Simulation summary

crystal  space group  system  theory  remark  result
(101) surface of α-cristobalite SiO2 with a single-silanol density of 4.9 nm⁻²  -  surface O atom (bonded to Si, and to W of the adsorbate; 0.4 Å below the adsorbate-free surface's top heavy atom) beside the adsorbed product of the step O-W(NtBu)2(NMe2)* + H2O → O-W(NtBu)2(OH)* + HNMe2 (earlier: W(NtBu)2(NMe2)2 binds at O-H and loses NMe2 as HNMe2), 0.61 nm⁻² coverage  r2SCAN on r2SCAN+rVV10 geometries  the product may have lower forms  ground-state q_Bader(O) -1.42 e; O Bader charge (core-hole state, incl. hole charge) -0.83 e
beta-Ga2O3  C2/m  Ti on Ga's site, charge +1, on the Ga site with 6 O at 1.94 to 2.08 Å  r2SCAN  -  Q_O (Bader, single atom at r = 3.3 Å from the defect centre) -1.30 e; Q_Ga (Bader, single atom at r = 3.4 Å from the defect centre) 1.91 e
bare amorphous InGaZnO4 substrate  -  surface O atom (bonded to 3 Zn, and to N of the adsorbate; 1.7 Å below the adsorbate-free surface's top heavy atom) beside reacted NF3 (split into NO (with O from the slab, on O), F (on In and Zn) and 2 × F (on Ga)), 0.86 nm⁻² coverage  r2SCAN on r2SCAN+rVV10 geometries  one small patch, and a learned potential made the glass; other products may be lower  ground-state q_Bader(O) -0.89 e
monoclinic HfO2  -  F_i-F_O, charge state 0, at the O site coordinated by 3 Hf at 2.04–2.14 Å  r2SCAN  -  Q_O (Bader, single atom at r = 3.6 Å from the defect centre) -1.29 e; Q_O (Bader, single atom at r = 4.5 Å from the defect centre) -1.34 e; Q_Hf (Bader, single atom at r = 4.8 Å from the defect centre) 2.66 e
bare, unpassivated (-111) surface of the monoclinic polymorph of ZrO2  -  surface O atom (bonded to 2 Zr, and to W of the adsorbate; 0.1 Å above the adsorbate-free surface's top heavy atom) beside reacted WF6 (split into F5W (on O and Zr) and F (on Zr)), 0.75 nm⁻² coverage  r2SCAN on r2SCAN+rVV10 geometries  other products may be lower  ground-state q_Bader(O) -1.16 e; O Bader charge (core-hole state, incl. hole charge) -0.74 e
clean (100)-oriented TiN surface  -  O atom (in C8H10O2Ru; bonded to C, and to Ti of the surface; O-C 1.20 Å, O-surface Ti 2.22 Å) of the adsorbed product of the step Ru(dmbd)(CO)3 → Ru(dmbd)(CO)2* + CO* (dmbd = 2,3-dimethylbutadiene), 0.86 nm⁻² coverage  r2SCAN on r2SCAN+rVV10 geometries  the product may have lower forms  ground-state q_Bader(O) -1.27 e; O Bader charge (core-hole state, incl. hole charge) -0.79 e; screening electrons gained by the adsorbate with the core hole (Bader count, which overstates charge transfer) 0.60
rutile GeO2  -  H_i-v_Ge, q = -3  r2SCAN  -  Q_O (Bader, single atom at r = 1.4 Å from the defect centre) -1.32 e; Q_O (Bader, single atom at r = 1.9 Å from the defect centre) -1.28 e; Q_O (Bader, single atom at r = 2.0 Å from the defect centre) -1.22 e; mean Bader charge per atom for 2 O atoms lying 2.1 Å from the defect center -1.25 e; Q_O (Bader, single atom at r = 2.5 Å from the defect centre) -1.27 e; Q_Ge (Bader, single atom at r = 2.6 Å from the defect centre) 2.58 e
hydroxylated α-Al2O3(0001) surface with 15.3 bridging OH groups per nm²  -  surface O atom (bonded to H and 2 Al, and to Al of the adsorbate; level with the adsorbate-free surface's top heavy atom; one of 2 alike) beside the adsorbed product of the step O-AlCl2* + H2O → O-AlCl(OH)* + HCl (earlier: AlCl3 monomer binds at O-H and loses Cl as HCl), 0.73 nm⁻² coverage  r2SCAN on r2SCAN+rVV10 geometries  the product may have lower forms  ground-state q_Bader(O) -1.52 e; O Bader charge (core-hole state, incl. hole charge) -0.95 e; range of initial-state O 1s core-level shifts among like atoms (max − min) 0.22 eV
ordered Hf0.5Zr0.5O2  Pc  point defect Zn_Hf, polar orthorhombic phase, Hf and Zr in alternate (001) planes, charge -2, atom: O with 2 Zr at 2.07 to 2.20 Å, 1 Hf at 2.13 Å and 1 Zn at 2.42 Å, 2.4 Å from the defect  r2SCAN  -  O Bader charge q (ground state) -1.33 e; shift in the QTAIM atomic charge of O from its value in the defect-free crystal 0.02 e
bare (001) surface of C54-TiSi2  -  O atom (bonded to C, and to Ti of the surface; one of 2 alike) of intact adsorbed W(CO)6, 0.64 nm⁻² coverage  r2SCAN on r2SCAN+rVV10 geometries  the thin slab distorts; the surface is metastable, as it has a lower form; at best metastable, as a reacted form is lower  ground-state q_Bader(O) -1.08 e; O Bader charge (core-hole state, incl. hole charge) -0.71 e; screening electrons gained by the adsorbate with the core hole (Bader count, which overstates charge transfer) 0.76; range of initial-state O 1s core-level shifts among like atoms (max − min) 0.14 eV
bixbyite In2O3  -  H_i-Ga_In, charge state +1, at the In site coordinated by 6 O at 2.13–2.23 Å  r2SCAN  -  Q_O (Bader, single atom at r = 1.0 Å from the defect centre) -1.32 e; Q_O (Bader, single atom at r = 2.2 Å from the defect centre) -1.29 e; Q_In (Bader, single atom at r = 2.3 Å from the defect centre) 1.94 e; Q_O (Bader, single atom at r = 2.3 Å from the defect centre) -1.29 e; Q_O (Bader, single atom at r = 2.4 Å from the defect centre) -1.29 e; mean Bader charge per atom for 2 In atoms lying 2.4 Å from the defect center 1.94 e
Co  P63/mmc  point defect O_i, ferromagnetic phase, O at its ground-state site, 6 Co in its first shell  RPBE  -  QTAIM atomic charge q(O) -1.10 e; Bader atomic volume of oxygen 7.5 Å3; local magnetic moment on O 0.17 μ_B; Δμ_tot relative to the defect-free crystal 0.1 μ_B
NH2- and NH-covered beta-phase Si3N4(0001) (6.0 and 6.0 per nm², respectively)  -  O atom (in O2; bonded to O) of reacted O3 (split into O2 (on Si) and H2NO (with NH2 from the slab, with no bond to the surface)), 0.67 nm⁻² coverage  r2SCAN on r2SCAN+rVV10 geometries  other products may be lower  ground-state q_Bader(O) -0.25 e
Si(100)-(2×1) with every dimer capped by one NH2 and one H, the NH2 groups aligned on one side of the row  -  O atom (in CO; bonded to C; accepting an H bond from N) of reacted CO (turned into CH2NO (with NH2 from the slab, on Si)), 0.85 nm⁻² coverage  r2SCAN on r2SCAN+rVV10 geometries  other products may be lower; less sure, as electrons probably drifted into a level that the hole pulls down  O Bader charge (core-hole state, incl. hole charge) -0.71 e; screening electrons gained by the adsorbate with the core hole (Bader count, which overstates charge transfer) 0.54
W  Im-3m  O interstitial at the (112) coherent twin boundary  r2SCAN  -  Bader charge of O at the lowest-energy site in the fault -1.34 e; d_min(O–X) at the minimum-energy site in the fault, X = any neighbouring atom 2.029 angstrom; net atomic charge of O from Bader analysis, far from the fault -1.30 e; shortest interatomic distance to O at a site far from the fault 1.954 angstrom; V_rel (far from the fault) 9.4 Å3
0.25 ML O(hcp)/Ru(0001)-(2×2)  -  O atom (bonded to 2 H, and to Ru of the surface) of intact adsorbed H2O, 0.99 nm⁻² coverage  r2SCAN on r2SCAN+rVV10 geometries  -  ground-state q_Bader(O) -1.23 e; O Bader charge (core-hole state, incl. hole charge) -0.95 e; screening electrons gained by the adsorbate with the core hole (Bader count, which overstates charge transfer) 0.38